Calculated properties

| formula | symmetry | case | functional | result |
|---|---|---|---|---|
| Mg4AuBi | Pmc21 | - | DFT (r2SCAN) | field gradient Vzz (Au) -15.1 ×10²¹ V/m²; field gradient's asymmetry (Au) 0.62; quadrupole coupling size (Au) 200 MHz; highest NQR line (Au) 106 MHz |
| intermetallic Zr2NiIr | Pmn2_1 | - | DFT (r2SCAN) | field gradient Vzz (Ir) 22.0 ×10²¹ V/m²; field gradient's asymmetry (Ir) 0.64 |
| IrAuSn2 | P-3m1 | - | DFT (r2SCAN) | field gradient Vzz (Ir) -9.39 ×10²¹ V/m²; field gradient's asymmetry (Ir) 0.00; quadrupole coupling size (Ir) 185 MHz; highest NQR line (Ir) 92.7 MHz; field gradient Vzz (Au) -30.4 ×10²¹ V/m²; field gradient's asymmetry (Au) 0.00 |
| Ti2VPd9 | P4/mmm | - | r2SCAN + SOC | orbital moments (spins along c, V) -0.006 μB |
| CuHg2GaS4 | I-4 | - | GW (G0W0 from HSE06) | calculated least direct gap 1.20 eV; calculated band gap with spin-orbit coupling 1.17 eV; calculated least direct gap with spin-orbit coupling 1.17 eV |
| NaHF2 | Pnnm | at 300 K | DFT (r2SCAN) | lattice thermal conductivity (b) 4.6 W/(m K) |
| tantalum rhenium silicide (TaReSi) | P-62m | - | DFT (r2SCAN) | lowest plasmon 22.07 eV; width of hyperbolic range 0.00 eV |
| rubidium manganese bromide (Rb3Mn2Br7) | I4/mmm | - | r2SCAN + SOC | orbital moments (spins along c, Mn) 0.013 μB; orbital moments (spins along [1 −1 0], Mn) 0.014 μB |